Computed values

* gas-phase fragmentation of precursor ion [Al(SH)]⁻ to product ion [SH]⁻ by neutral loss of Al: ωB97M-V//ωB97X-D3(BJ) (remark: not checked against measurements; more diffuse functions might bind the anion more) 0 K dissociation energy 1.87 eV
* SiF⁺ + NCO dissociation channel of isolated SiF(NCO)⁺: ωB97M-V//ωB97X-D3(BJ) (remark: not checked against measurements) 0 K dissociation energy 2.31 eV
* the gas-phase dissociation EtCOMe⁺ → CH3CH2CO⁺ + CH3, parent molecule: 2-butanone: ωB97M-V//ωB97X-D3(BJ) (remark: not checked against measurements) 0 K dissociation energy 0.93 eV
* gas-phase dissociation BMe(OMe)⁺ → BMe + OCH3⁺ (rearranged): ωB97M-V//ωB97X-D3(BJ) (remark: not checked against measurements) 0 K dissociation energy 6.14 eV
* Nb(OH)⁺ + OH dissociation channel of isolated Nb(OH)2⁺: ωB97M-V//ωB97X-D3(BJ) (remark: not checked against measurements) 0 K dissociation energy 5.08 eV
* the gas-phase dissociation SiClBr2I⁻ → SiClBr2⁻ + I: ωB97M-V//ωB97X-D3(BJ) (remark: not checked against measurements) 0 K dissociation energy 1.22 eV
* gas-phase dissociation Ta(NtBu)(NEtMe)⁻ → Ta(NEtMe)⁻ + NtBu: ωB97M-V//ωB97X-D3(BJ) (remark: not checked against measurements) 0 K dissociation energy 6.33 eV
* dissociation of RuO2⁻ into RuO⁻ and O in the gas phase: ωB97M-V//ωB97X-D3(BJ) (remark: not checked against measurements) 0 K dissociation energy 6.17 eV
* the gas-phase dissociation ZrH2Cl⁻ → ZrHCl⁻ + H: ωB97M-V//ωB97X-D3(BJ) (remark: not checked against measurements; a ground state's spin is unsure) 0 K dissociation energy 3.08 eV
* gas-phase fragmentation of TiCl(OH)2⁺ to Cl⁺ and neutral Ti(OH)2: ωB97M-V//ωB97X-D3(BJ) (remark: not checked against measurements) 0 K dissociation energy 9.73 eV
* dissociation of BH2(NCO)⁻ into BH(NCO)⁻ and H in the gas phase: ωB97M-V//ωB97X-D3(BJ) (remark: not checked against measurements; a ground state's spin is unsure) 0 K dissociation energy 3.93 eV
* gas-phase elimination of atomic hydrogen from GaH2(NH2)⁺ yielding GaH(NH2)⁺: ωB97M-V//ωB97X-D3(BJ) (remark: not checked against measurements) 0 K dissociation energy 1.06 eV
* As(SiH3)3⁺ → SiH3⁺ + As(SiH3)2 (gas phase): ωB97M-V//ωB97X-D3(BJ) (remark: not checked against measurements) 0 K dissociation energy 2.77 eV
* the gas-phase dissociation Zn(SMe)⁺ → Zn + SMe⁺: ωB97M-V//ωB97X-D3(BJ) (remark: not checked against measurements) 0 K dissociation energy 2.34 eV
* gas-phase dissociation AlH2(SMe)⁻ → AlH(SMe) + H⁻: ωB97M-V//ωB97X-D3(BJ) (remark: not checked against measurements) 0 K dissociation energy 3.15 eV
* bond cleavage in isolated ReO2(NH2)⁻ giving ReO2 + NH2⁻: ωB97M-V//ωB97X-D3(BJ) (remark: not checked against measurements) 0 K dissociation energy 5.67 eV
* gas-phase dissociation CH3C≡CH⁺ → C2H⁺ + CH3, parent molecule: propyne: ωB97M-V//ωB97X-D3(BJ) (remark: not checked against measurements) 0 K dissociation energy 6.96 eV
* the gas-phase dissociation HfCl3(OMe)⁻ → HfCl3⁻ + OCH3: ωB97M-V//ωB97X-D3(BJ) (remark: not checked against measurements) 0 K dissociation energy 4.62 eV
* the gas-phase dissociation Ir(EtCp)(cod)⁻ → Ir(cod) + EtCp⁻, cod: 1,5-cyclooctadiene: ωB97M-V//ωB97X-D3(BJ) (remark: not checked against measurements; the ion is at best metastable) 0 K dissociation energy 2.66 eV
* gas-phase dissociation GeCl3(NHMe)⁻ → GeCl3⁻ + NHMe: ωB97M-V//ωB97X-D3(BJ) (remark: not checked against measurements) 0 K dissociation energy 0.87 eV
* gas-phase dissociation Ru(acac)(CO)⁻ → Ru(CO) + acac⁻, acac: acetylacetonato: ωB97M-V//ωB97X-D3(BJ) (remark: not checked against measurements; a ground state's spin is unsure) 0 K dissociation energy 2.21 eV
* the gas-phase dissociation SnBr⁻ → Sn + Br⁻: ωB97M-V//ωB97X-D3(BJ) (remark: not checked against measurements; an atom's spin-orbit lowering may be too small) 0 K dissociation energy 1.42 eV
* the gas-phase dissociation RhCp(PMe3)⁻ → Rh(PMe3) + Cp⁻: ωB97M-V//ωB97X-D3(BJ) (remark: not checked against measurements) 0 K dissociation energy 1.82 eV
* ICl2⁺ + Cl dissociation channel of the isolated, rearranged ICl3⁺ ion: ωB97M-V//ωB97X-D3(BJ) (remark: not checked against measurements) 0 K dissociation energy 1.05 eV
* gas-phase elimination of atomic oxygen from NbOBr3⁺ yielding NbBr3⁺: ωB97M-V//ωB97X-D3(BJ) (remark: not checked against measurements) 0 K dissociation energy 4.50 eV
* gas-phase elimination of atomic fluorine from TeOF2⁺ yielding TeOF⁺: ωB97M-V//ωB97X-D3(BJ) (remark: not checked against measurements) 0 K dissociation energy 2.53 eV
* the gas-phase dissociation IrCp(NMe3)⁻ (rearranged) → Ir(NMe3) + Cp⁻: ωB97M-V//ωB97X-D3(BJ) (remark: not checked against measurements) 0 K dissociation energy 1.77 eV
* dissociation of MoO2Cl(NH2)⁻ into MoOCl(NH2)⁻ and O in the gas phase: ωB97M-V//ωB97X-D3(BJ) (remark: not checked against measurements; unsure, as CCSD(T) disagrees; a structure keeps a stray imaginary mode) 0 K dissociation energy 6.59 eV
* gas-phase dissociation TaMeCl3⁺ → TaMeCl2 + Cl⁺: ωB97M-V//ωB97X-D3(BJ) (remark: not checked against measurements; a ground state's spin is unsure) 0 K dissociation energy 10.74 eV
* the gas-phase dissociation SeHCl⁺ → SeH⁺ + Cl: ωB97M-V//ωB97X-D3(BJ) (remark: not checked against measurements) 0 K dissociation energy 2.83 eV
* gas-phase dissociation AcOnBu⁺ (rearranged) → nBu + OAc⁺ (rearranged), parent molecule: butyl acetate: ωB97M-V//ωB97X-D3(BJ) (remark: not checked against measurements) 0 K dissociation energy 2.57 eV
* gas-phase dissociation As(tBu)Cl2⁻ → As(tBu)Cl⁻ + Cl: ωB97M-V//ωB97X-D3(BJ) (remark: not checked against measurements) 0 K dissociation energy 3.23 eV